Relaxed structures from a DFT study of interstitial H near the interface of SiO2 on the polar faces of GaN

They can include metastable forms and reference structures, such as a clean host or a free molecule. Learned potentials proposed many of the starting structures, and made any amorphous part.

A periodic cell (Ga79H7N75O73Si33, net moment 1 μB), relaxed in r2SCAN:
267
Lattice="11.4786 0 0 -0.4415 11.4701 0 0.483 -0.349 25.1699" pbc="T T T"
N 2.304 8.873 0.43
N 8.461 7.226 0.511
N 4.6 11.142 0.599
N 9.386 4.206 0.699
N 6.254 4.906 0.74
N 3.227 5.759 0.716
N 0.12 6.503 0.719
N 5.415 8.04 0.684
N 1.895 0.487 0.845
N 1.017 3.494 0.847
N 10.715 9.589 0.823
N 7.727 10.382 0.84
N 10.321 1.211 0.902
N 7.205 1.95 0.892
N 4.12 2.749 0.962
Ga 4.077 9.376 1.212
Ga 3.726 0.909 1.346
Ga 8.02 5.455 1.267
Ga 1.884 7.088 1.261
Ga 10.258 7.761 1.254
Ga 7.204 8.575 1.325
Ga 1.034 10.115 1.316
Ga 6.765 0.139 1.384
Ga 8.985 2.455 1.435
Ga 2.771 4.021 1.434
Ga 11.127 4.762 1.363
Ga 5.005 6.229 1.367
Ga 0.57 1.729 1.497
Ga 5.891 3.212 1.522
Ga 9.461 10.913 1.493
N 1.91 7.074 3.244
N 10.262 7.803 3.244
N 4.104 9.344 3.214
N 6.769 0.146 3.345
N 3.692 0.915 3.326
N 11.158 4.748 3.321
N 8.074 5.518 3.257
N 5.003 6.281 3.309
N 7.205 8.562 3.278
N 1.033 10.096 3.277
N 0.596 1.704 3.416
N 8.968 2.461 3.386
N 5.888 3.215 3.436
N 2.781 4.003 3.368
N 9.431 10.872 3.415
Ga 3.231 5.8 3.938
Ga 0.132 6.55 3.897
Ga 8.52 7.284 3.937
Ga 5.429 8.076 3.917
Ga 2.362 8.843 3.924
Ga 1.925 0.403 3.96
Ga 10.303 1.194 4.027
Ga 7.211 1.925 4.014
Ga 4.103 2.703 3.994
Ga 1.013 3.499 3.995
Ga 9.388 4.261 3.968
Ga 6.332 5.022 3.98
Ga 10.754 9.568 3.95
Ga 7.653 10.34 3.975
Ga 4.56 11.105 3.955
N 1.916 0.406 5.912
N 4.11 2.715 5.943
N 1.022 3.486 5.928
N 9.393 4.257 5.923
N 6.331 5.023 5.928
N 3.255 5.794 5.886
N 0.149 6.548 5.87
N 8.526 7.294 5.9
N 5.452 8.074 5.889
N 2.373 8.854 5.886
N 10.766 9.585 5.905
N 7.664 10.345 5.931
N 4.571 11.113 5.919
N 10.312 1.185 5.969
N 7.21 1.937 5.951
Ga 3.673 0.915 6.547
Ga 2.784 4.019 6.531
Ga 11.169 4.759 6.522
Ga 1.927 7.065 6.495
Ga 10.291 7.816 6.533
Ga 6.783 0.15 6.569
Ga 0.615 1.692 6.572
Ga 8.976 2.462 6.568
Ga 5.892 3.235 6.556
Ga 8.081 5.526 6.601
Ga 5.013 6.297 6.564
Ga 7.214 8.568 6.572
Ga 4.137 9.332 6.565
Ga 1.039 10.107 6.573
Ga 9.44 10.852 6.568
N 1.957 7.071 8.428
N 6.8 0.154 8.52
N 3.673 0.923 8.492
N 0.644 1.694 8.523
N 8.978 2.449 8.504
N 5.895 3.24 8.504
N 2.776 4.04 8.467
N 11.169 4.746 8.466
N 5.032 6.294 8.53
N 10.288 7.819 8.483
N 7.231 8.571 8.537
N 4.162 9.331 8.536
N 1.048 10.116 8.544
N 9.467 10.848 8.521
N 8.072 5.517 8.569
Ga 4.094 2.744 9.044
Ga 0.184 6.55 8.995
Ga 10.338 1.191 9.119
Ga 1.028 3.498 9.139
Ga 9.414 4.223 9.15
Ga 3.253 5.801 9.146
Ga 2.37 8.827 9.135
Ga 4.577 11.153 9.11
Ga 1.938 0.422 9.242
Ga 7.209 1.953 9.151
Ga 6.299 4.998 9.244
Ga 8.544 7.299 9.204
Ga 5.494 8.049 9.212
Ga 10.777 9.565 9.206
Ga 7.703 10.358 9.18
N 4.04 2.778 10.926
N 0.255 6.562 10.867
N 10.373 1.193 11.017
N 7.18 1.955 11.102
N 1.001 3.538 11.098
N 9.413 4.19 11.094
N 3.284 5.814 11.073
N 2.417 8.832 11.088
N 7.76 10.373 11.118
N 4.57 11.178 11.069
N 8.545 7.276 11.187
N 5.518 8.069 11.234
N 10.822 9.496 11.205
N 1.976 0.425 11.264
N 6.252 4.968 11.258
Ga 4.176 9.38 11.487
Ga 11.167 4.865 11.596
Ga 6.823 0.159 11.726
Ga 3.78 1.059 11.723
Ga 8.99 2.389 11.728
Ga 5.765 3.121 11.721
Ga 2.779 4.043 11.729
Ga 1.937 7.039 11.74
Ga 10.381 7.632 11.668
Ga 9.549 10.885 11.73
Ga 0.585 1.735 11.837
Ga 8.061 5.448 11.767
Ga 7.3 8.63 11.905
Ga 1.104 10.068 11.892
Ga 4.954 6.292 11.97
O 10.681 6.01 13.076
O 4.891 2 13.177
H 2.846 4.013 13.258
H 1.749 6.889 13.259
O 8.832 1.822 13.446
H 0.63 1.946 13.377
O 6.042 11.105 13.401
O 10.128 11.274 13.432
O 8.209 5.27 13.552
O 1.364 9.636 13.628
O 7.418 8.888 13.714
O 4.756 6.375 13.792
Si 9.635 5.518 14.243
Si 9.622 0.75 14.366
Si 6.907 10.243 14.457
Si 4.927 2.359 14.787
O 6.026 3.572 14.866
O 10.128 4.154 14.933
Si 2.261 9.43 14.935
O 3.079 8.028 14.954
O 3.367 10.63 14.956
O 8.144 11.152 15.027
Si 3.867 6.621 15.123
O 3.469 2.85 15.285
O 2.756 5.413 15.279
O 9.625 6.743 15.303
O 10.479 1.566 15.482
O 5.378 1.108 15.699
O 0.94 3.384 15.702
O 5.857 10.044 15.689
Si 10.841 3.088 15.919
Si 2.444 3.944 15.906
O 7.334 5.771 16.019
Si 4.583 11.009 15.966
Si 6.741 4.247 16.16
O 1.392 9.509 16.28
Si 8.485 6.87 16.432
O 4.715 6.698 16.544
O 8.116 8.442 16.635
O 7.862 3.22 16.695
O 10.38 9.867 16.878
O 5.587 4.368 17.297
O 10.304 3.267 17.46
O 2.62 4.055 17.488
Si 0.382 9.578 17.509
Si 8.899 9.591 17.488
O 4.098 10.791 17.49
O 7.94 10.873 17.708
Si 5.221 5.854 17.86
O 9.071 6.41 17.869
Si 8.776 3.124 18.041
O 0.427 8.163 18.32
O 0.832 10.787 18.513
O 6.556 6.353 18.687
O 8.513 1.741 18.821
Si 2.68 4.814 18.895
O 4.022 5.733 18.933
Si 4.766 -0.187 19.015
Si 7.898 0.258 19.008
O 9.257 9.126 19.008
O 8.318 4.291 19.082
O 1.396 5.774 19.117
Si 8.094 5.901 19.061
O 6.306 0.267 19.156
O 3.882 1.151 19.263
Si 0.934 7.259 19.568
O 2.755 3.615 19.958
O 3.921 10.043 20.002
Si 1.099 -0.193 20.059
O 2.235 7.971 20.216
O 1.573 1.33 20.348
Si 3.033 2.068 20.302
Si 9.333 10.05 20.346
O 8.036 11.011 20.352
O 10.584 11.068 20.439
O 8.564 6.55 20.459
O 11.197 7.077 20.645
Si 2.787 9.322 20.92
O 1.543 10.349 21.037
Si 9.733 7.316 21.285
O 9.432 8.901 21.464
O 3.921 2.187 21.649
O 5.333 0.046 22.322
O 3.211 8.904 22.438
Si 4.82 1.491 22.783
O 9.646 6.738 22.822
O 5.719 8.977 23.4
O 6.046 2.253 23.536
O 4.918 4.481 23.505
O 11.069 4.596 23.537
O 1.096 7.67 23.523
O 9.781 2.237 23.617
O 8.365 4.419 23.631
O 2.327 5.066 23.56
O 1.125 1.204 23.727
O 6.972 6.575 23.654
O 7.793 -0.235 23.793
O 4.28 6.925 23.8
O 8.32 8.647 23.833
Si 2.282 8.711 23.772
Ga 5.603 10.721 23.767
O 9.918 10.662 23.814
O 3.703 1.062 23.949
Ga 0.757 5.914 23.925
Si 8.527 7.06 23.942
O 1.663 10.222 23.863
Si 9.795 3.777 24.043
Ga 6.604 4.013 23.956
Ga 10.861 0.903 24.096
Si 3.779 5.399 24.089
Si 5.737 7.578 24.083
Si 8.451 10.183 24.238
Si 2.32 0.299 24.256
H 7.664 1.568 25.035
H 1.508 3.094 24.993
H 11.141 9.357 24.976
H 4.68 2.422 25.116

A periodic cell (Ga79H7N75O73Si33, net moment 1 μB), relaxed in r2SCAN:
267
Lattice="11.4786 0 0 -0.4415 11.4701 0 0.483 -0.349 25.1699" pbc="T T T"
N 2.316 8.868 0.433
N 8.47 7.222 0.514
N 4.61 11.141 0.603
N 9.398 4.203 0.698
N 6.265 4.903 0.741
N 3.238 5.755 0.718
N 0.131 6.5 0.723
N 5.423 8.038 0.687
N 1.907 0.485 0.846
N 1.028 3.491 0.848
N 10.726 9.586 0.824
N 7.736 10.381 0.845
N 10.331 1.208 0.902
N 7.216 1.948 0.892
N 4.132 2.744 0.963
Ga 4.087 9.374 1.22
Ga 8.031 5.451 1.272
Ga 1.896 7.085 1.268
Ga 10.269 7.759 1.259
Ga 7.213 8.574 1.33
Ga 1.046 10.112 1.32
Ga 6.774 0.139 1.391
Ga 3.737 0.907 1.356
Ga 8.996 2.452 1.438
Ga 2.783 4.017 1.438
Ga 11.138 4.759 1.368
Ga 5.016 6.226 1.371
Ga 0.58 1.726 1.5
Ga 5.902 3.209 1.525
Ga 9.472 10.911 1.498
N 1.923 7.071 3.246
N 10.275 7.8 3.247
N 4.117 9.342 3.219
N 6.781 0.144 3.349
N 3.705 0.912 3.331
N 11.171 4.745 3.323
N 8.087 5.515 3.258
N 5.016 6.279 3.311
N 7.217 8.56 3.281
N 1.046 10.093 3.28
N 0.608 1.7 3.417
N 8.98 2.458 3.387
N 5.901 3.212 3.437
N 2.794 4.001 3.368
N 9.445 10.868 3.418
Ga 3.244 5.797 3.944
Ga 0.146 6.546 3.903
Ga 8.532 7.281 3.94
Ga 5.441 8.073 3.923
Ga 2.375 8.84 3.93
Ga 1.937 0.4 3.967
Ga 10.316 1.192 4.031
Ga 7.225 1.923 4.019
Ga 4.116 2.702 3.999
Ga 1.027 3.496 3.999
Ga 9.4 4.257 3.973
Ga 6.345 5.019 3.983
Ga 10.768 9.565 3.955
Ga 7.666 10.338 3.979
Ga 4.573 11.102 3.963
N 1.931 0.403 5.918
N 4.125 2.715 5.943
N 1.036 3.484 5.927
N 9.405 4.253 5.923
N 6.345 5.021 5.93
N 3.267 5.793 5.887
N 0.164 6.546 5.873
N 8.54 7.291 5.903
N 5.466 8.073 5.895
N 2.388 8.851 5.892
N 10.782 9.582 5.909
N 7.679 10.342 5.933
N 4.587 11.109 5.925
N 10.326 1.183 5.971
N 7.225 1.935 5.956
Ga 3.69 0.916 6.547
Ga 2.798 4.019 6.536
Ga 11.182 4.755 6.527
Ga 1.942 7.063 6.505
Ga 10.306 7.809 6.535
Ga 6.8 0.148 6.575
Ga 0.629 1.693 6.575
Ga 8.992 2.459 6.575
Ga 5.907 3.233 6.56
Ga 8.095 5.521 6.603
Ga 5.026 6.293 6.567
Ga 7.229 8.567 6.575
Ga 4.151 9.331 6.572
Ga 1.055 10.103 6.578
Ga 9.454 10.85 6.569
N 1.972 7.073 8.439
N 6.82 0.153 8.528
N 3.693 0.926 8.49
N 0.658 1.697 8.523
N 8.997 2.444 8.512
N 5.913 3.239 8.508
N 2.79 4.041 8.464
N 11.179 4.744 8.462
N 5.044 6.293 8.529
N 10.302 7.812 8.485
N 7.248 8.574 8.541
N 9.482 10.844 8.522
N 8.086 5.513 8.573
N 4.175 9.331 8.551
N 1.065 10.112 8.557
Ga 4.106 2.751 9.044
Ga 0.199 6.539 9.001
Ga 10.359 1.183 9.129
Ga 1.043 3.504 9.15
Ga 2.388 8.821 9.146
Ga 4.596 11.159 9.111
Ga 1.957 0.434 9.225
Ga 7.228 1.954 9.158
Ga 9.43 4.219 9.155
Ga 6.311 4.999 9.242
Ga 3.267 5.797 9.16
Ga 8.557 7.295 9.201
Ga 5.512 8.043 9.207
Ga 10.784 9.558 9.189
Ga 7.723 10.358 9.192
N 4.053 2.787 10.925
N 0.262 6.551 10.87
N 10.392 1.173 11.029
N 7.197 1.96 11.113
N 1.014 3.549 11.099
N 9.418 4.184 11.103
N 3.287 5.821 11.08
N 2.444 8.834 11.141
N 7.787 10.371 11.138
N 4.599 11.186 11.072
N 8.554 7.272 11.187
N 5.538 8.067 11.23
N 10.838 9.483 11.205
N 2.003 0.428 11.26
N 6.255 4.977 11.263
Ga 4.219 9.389 11.477
Ga 11.174 4.854 11.604
Ga 6.854 0.165 11.739
Ga 3.802 1.07 11.713
Ga 9.02 2.373 11.727
Ga 5.778 3.128 11.709
Ga 10.388 7.609 11.656
Ga 9.582 10.885 11.749
Ga 2.788 4.045 11.751
Ga 8.069 5.441 11.763
Ga 1.936 7.01 11.773
Ga 1.122 10.081 11.753
Ga 0.602 1.763 11.889
Ga 7.318 8.625 11.905
Ga 4.951 6.299 11.961
O 10.673 6.002 13.086
O 4.883 2 13.181
H 2.842 4.009 13.276
H 1.684 6.963 13.277
O 8.87 1.712 13.421
O 6.054 11.108 13.414
O 10.222 11.177 13.488
O 8.19 5.284 13.557
O 7.41 8.871 13.722
O 4.698 6.455 13.789
O 1.17 9.792 13.754
H 0.314 10.211 14.032
Si 9.621 5.513 14.241
Si 9.671 0.681 14.369
Si 6.917 10.235 14.459
Si 4.909 2.38 14.778
O 6.003 3.597 14.849
O 10.09 4.132 14.923
O 3.357 10.635 14.933
O 2.966 8.045 14.965
Si 2.253 9.467 15.049
O 8.17 11.11 15.043
Si 3.822 6.644 15.127
O 3.459 2.861 15.308
O 2.736 5.43 15.309
O 9.619 6.734 15.314
O 10.513 1.539 15.47
O 5.366 1.125 15.691
O 0.92 3.396 15.686
O 5.845 10.047 15.686
Si 10.825 3.076 15.902
Si 2.422 3.952 15.913
O 7.302 5.803 16.014
Si 4.591 11.031 15.955
Si 6.708 4.279 16.145
O 1.351 9.624 16.338
Si 8.469 6.882 16.429
O 4.671 6.763 16.543
O 8.104 8.456 16.637
O 7.819 3.248 16.691
O 10.35 9.895 16.86
O 5.534 4.41 17.262
O 10.269 3.252 17.44
O 2.567 4.051 17.5
Si 8.867 9.62 17.483
O 4.064 10.806 17.465
Si 0.317 9.613 17.567
O 7.888 10.883 17.707
Si 5.182 5.89 17.846
O 9.041 6.426 17.872
Si 8.742 3.137 18.027
O 0.404 8.169 18.302
O 0.748 10.811 18.577
O 6.521 6.368 18.678
O 8.47 1.755 18.808
Si 2.648 4.823 18.899
O 3.981 5.756 18.915
Si 4.72 -0.171 18.999
Si 7.853 0.276 19.004
O 9.275 9.188 19.002
O 6.26 0.286 19.143
O 8.29 4.304 19.073
O 1.362 5.784 19.127
Si 8.058 5.913 19.057
O 3.826 1.16 19.241
Si 0.9 7.271 19.568
O 2.742 3.632 19.971
O 3.876 10.058 19.981
Si 1.057 -0.164 20.129
O 2.194 7.996 20.206
Si 3.017 2.083 20.312
O 7.994 11.032 20.346
O 1.551 1.354 20.393
Si 9.298 10.082 20.366
O 8.524 6.563 20.454
O 10.545 11.101 20.524
O 11.152 7.106 20.63
Si 2.762 9.334 20.925
O 1.522 10.365 21.071
Si 9.691 7.328 21.283
O 9.371 8.91 21.459
O 3.941 2.184 21.632
O 5.336 0.041 22.325
O 3.211 8.896 22.426
Si 4.829 1.49 22.78
O 9.63 6.741 22.812
O 5.716 8.976 23.402
O 6.056 2.253 23.527
O 4.927 4.481 23.504
O 11.069 4.608 23.532
O 1.109 7.666 23.522
O 9.798 2.238 23.612
O 8.373 4.416 23.63
O 2.336 5.059 23.561
O 1.132 1.19 23.721
O 6.971 6.572 23.657
O 7.8 -0.24 23.791
O 4.28 6.925 23.802
O 8.318 8.643 23.844
Si 2.297 8.703 23.776
Ga 5.609 10.72 23.774
O 9.922 10.656 23.813
O 3.705 1.074 23.941
Ga 0.77 5.91 23.934
O 1.688 10.217 23.866
Si 9.805 3.778 24.043
Ga 6.613 4.012 23.96
Si 8.525 7.057 23.95
Ga 10.868 0.898 24.1
Si 3.786 5.395 24.093
Si 5.738 7.577 24.088
Si 8.456 10.18 24.244
Si 2.331 0.297 24.258
H 7.675 1.564 25.035
H 1.52 3.092 24.994
H 11.152 9.354 24.977
H 4.688 2.415 25.117

A periodic cell (Ga79H7N75O73Si33, charge +1), relaxed in r2SCAN:
267
Lattice="11.4786 0 0 -0.4415 11.4701 0 0.483 -0.349 25.1699" pbc="T T T"
N 2.305 8.839 0.436
N 8.46 7.19 0.504
N 4.594 11.106 0.609
N 9.383 4.173 0.703
N 6.25 4.87 0.748
N 3.223 5.723 0.718
N 0.12 6.472 0.718
N 5.41 7.999 0.688
N 1.889 0.453 0.846
N 10.71 9.554 0.829
N 10.314 1.178 0.912
N 7.198 1.914 0.904
N 1.009 3.458 0.853
N 7.72 10.344 0.851
N 4.109 2.711 0.97
Ga 10.253 7.725 1.248
Ga 4.072 9.337 1.213
Ga 8.015 5.421 1.263
Ga 1.882 7.053 1.261
Ga 7.198 8.536 1.319
Ga 1.03 10.08 1.312
Ga 6.758 0.103 1.388
Ga 3.717 0.872 1.35
Ga 8.978 2.422 1.438
Ga 2.762 3.985 1.436
Ga 11.123 4.73 1.361
Ga 4.997 6.19 1.369
Ga 0.564 1.692 1.5
Ga 5.88 3.175 1.525
Ga 9.454 10.879 1.495
N 10.249 7.76 3.245
N 4.088 9.302 3.22
N 3.674 0.875 3.337
N 11.144 4.706 3.326
N 8.058 5.476 3.259
N 4.984 6.238 3.314
N 1.896 7.031 3.251
N 7.187 8.519 3.281
N 1.019 10.055 3.284
N 6.75 0.105 3.355
N 0.58 1.66 3.426
N 8.951 2.42 3.396
N 5.867 3.173 3.443
N 2.763 3.96 3.374
N 9.416 10.829 3.425
Ga 3.213 5.754 3.943
Ga 0.119 6.506 3.897
Ga 8.505 7.241 3.927
Ga 5.408 8.032 3.913
Ga 2.346 8.799 3.924
Ga 10.74 9.523 3.944
Ga 1.908 0.361 3.965
Ga 10.286 1.153 4.026
Ga 7.192 1.886 4.011
Ga 4.082 2.663 3.999
Ga 0.997 3.456 3.998
Ga 9.373 4.221 3.965
Ga 6.314 4.98 3.976
Ga 7.634 10.297 3.969
Ga 4.539 11.062 3.953
N 1.89 0.359 5.93
N 0.995 3.434 5.938
N 9.368 4.213 5.926
N 6.302 4.979 5.931
N 3.224 5.739 5.897
N 0.125 6.497 5.879
N 8.504 7.246 5.897
N 5.416 8.024 5.893
N 2.348 8.804 5.896
N 10.743 9.533 5.912
N 7.633 10.298 5.939
N 4.539 11.065 5.925
N 10.285 1.136 5.984
N 7.179 1.896 5.956
N 4.078 2.67 5.957
Ga 11.146 4.707 6.525
Ga 1.904 7.013 6.501
Ga 10.266 7.76 6.525
Ga 7.181 8.509 6.546
Ga 9.413 10.796 6.547
Ga 6.745 0.11 6.553
Ga 3.65 0.87 6.551
Ga 0.588 1.647 6.573
Ga 8.944 2.421 6.553
Ga 5.858 3.194 6.553
Ga 2.751 3.97 6.55
Ga 8.051 5.48 6.588
Ga 4.979 6.245 6.565
Ga 4.109 9.286 6.567
Ga 1.017 10.055 6.566
N 1.926 7.017 8.438
N 6.747 0.119 8.518
N 3.642 0.873 8.512
N 8.939 2.407 8.502
N 5.849 3.198 8.509
N 2.72 3.98 8.498
N 11.139 4.685 8.475
N 4.982 6.235 8.538
N 10.256 7.759 8.491
N 7.186 8.501 8.514
N 9.425 10.778 8.53
N 0.597 1.636 8.55
N 8.032 5.471 8.562
N 4.124 9.285 8.558
N 1.018 10.062 8.56
Ga 0.157 6.486 8.997
Ga 10.277 1.135 9.064
Ga 7.167 1.923 9.134
Ga 4.053 2.7 9.062
Ga 9.375 4.192 9.132
Ga 2.334 8.762 9.143
Ga 7.623 10.289 9.094
Ga 4.537 11.103 9.126
Ga 1.913 0.369 9.222
Ga 0.98 3.44 9.174
Ga 6.262 4.954 9.241
Ga 3.21 5.741 9.177
Ga 8.505 7.246 9.195
Ga 5.452 7.986 9.196
Ga 10.757 9.492 9.169
N 3.994 2.734 10.95
N 0.215 6.492 10.864
N 10.264 1.09 11.009
N 7.652 10.295 11.042
N 7.146 1.935 11.093
N 9.362 4.168 11.075
N 3.214 5.741 11.108
N 2.368 8.772 11.111
N 4.533 11.12 11.133
N 0.904 3.415 11.198
N 8.502 7.236 11.183
N 5.473 8.009 11.225
N 1.944 0.382 11.28
N 6.212 4.93 11.265
N 10.787 9.449 11.284
Ga 9.428 10.763 11.447
Ga 4.13 9.303 11.479
Ga 11.103 4.816 11.611
Ga 6.788 0.138 11.677
Ga 3.757 1.03 11.749
Ga 0.499 1.586 11.702
Ga 8.932 2.39 11.684
Ga 5.724 3.098 11.739
Ga 10.339 7.542 11.69
Ga 2.725 3.974 11.795
Ga 8.015 5.41 11.78
Ga 1.878 6.963 11.79
Ga 7.244 8.564 11.882
Ga 1.116 10.011 11.901
Ga 4.901 6.237 11.964
O 10.626 6.028 13.062
O 4.88 2.062 13.224
H 2.704 3.901 13.319
H 1.617 6.961 13.291
O 6.826 -0.001 13.444
O 11.357 0.649 13.51
O 9.164 2.069 13.451
O 8.19 5.272 13.571
O 7.429 9.003 13.649
O 1.403 9.997 13.716
O 4.761 6.408 13.782
H 0.534 0.058 13.943
Si 9.597 5.599 14.266
Si 9.913 1.045 14.401
Si 7.174 10.432 14.376
O 8.677 11.124 14.657
Si 4.955 2.476 14.824
O 3.077 8.118 14.813
O 6.054 3.689 14.872
Si 2.395 9.577 14.943
O 3.629 10.648 14.926
O 10.153 4.316 15.046
Si 3.869 6.721 15.096
O 9.597 6.892 15.242
O 3.501 2.962 15.341
O 2.764 5.525 15.301
O 5.436 1.25 15.75
O 10.472 1.76 15.722
O 6.202 10.345 15.682
O 0.967 3.508 15.759
Si 2.48 4.067 15.953
O 7.331 5.948 15.992
Si 4.799 11.122 15.967
Si 10.874 3.308 16.075
Si 6.758 4.412 16.152
O 1.582 9.669 16.319
Si 8.504 7.022 16.421
O 4.707 6.882 16.512
O 8.223 8.611 16.649
O 7.897 3.419 16.72
O 10.546 9.936 16.841
O 5.589 4.553 17.269
O 2.642 4.185 17.528
Si 0.526 9.632 17.525
Si 9.067 9.726 17.493
O 4.284 10.813 17.465
O 10.323 3.525 17.593
O 8.17 11.064 17.669
Si 5.23 6.042 17.83
O 9.082 6.516 17.845
Si 8.77 3.321 18.097
O 0.545 8.176 18.255
O 6.565 6.562 18.637
O 0.934 10.807 18.574
O 8.537 1.911 18.829
Si 2.762 4.921 18.944
O 4.048 5.914 18.917
Si 4.903 -0.164 19.007
Si 8.034 0.385 18.986
O 9.43 9.277 19.012
O 6.446 0.285 19.13
O 8.253 4.462 19.131
Si 8.081 6.075 19.052
O 1.457 5.83 19.244
O 4.014 1.175 19.253
Si 0.979 7.339 19.587
O 2.976 3.697 19.957
O 4.045 10.06 19.984
Si 1.231 -0.087 20.094
O 2.234 8.118 20.234
O 1.672 1.461 20.261
Si 3.167 2.129 20.273
O 8.191 11.161 20.328
O 8.549 6.742 20.434
Si 9.462 10.173 20.377
O 10.737 11.151 20.533
O 11.197 7.194 20.613
Si 2.89 9.417 20.944
O 1.745 10.552 21.092
Si 9.748 7.426 21.287
O 9.474 9.013 21.488
O 3.995 2.19 21.655
O 5.358 0.022 22.33
O 3.261 8.931 22.458
Si 4.845 1.463 22.802
O 9.65 6.763 22.789
O 5.73 8.944 23.412
O 4.928 4.454 23.506
O 11.058 4.591 23.538
O 1.142 7.627 23.494
O 6.059 2.219 23.579
O 9.782 2.216 23.619
O 8.371 4.412 23.637
O 2.331 5.013 23.563
O 6.971 6.544 23.649
O 1.121 1.172 23.729
O 7.793 -0.262 23.808
O 4.272 6.894 23.799
O 8.316 8.618 23.838
Si 2.305 8.686 23.768
O 9.917 10.634 23.837
Ga 5.606 10.685 23.779
O 3.701 1.024 23.939
Ga 0.772 5.883 23.922
Si 8.528 7.03 23.928
O 1.648 10.18 23.877
Si 9.797 3.756 24.045
Ga 6.611 3.988 23.963
Ga 10.857 0.878 24.103
Si 3.78 5.362 24.088
Si 5.734 7.541 24.084
Si 8.448 10.152 24.247
Si 2.316 0.263 24.251
H 7.65 1.533 25.047
H 1.503 3.055 24.999
H 11.136 9.329 24.982
H 4.672 2.386 25.124
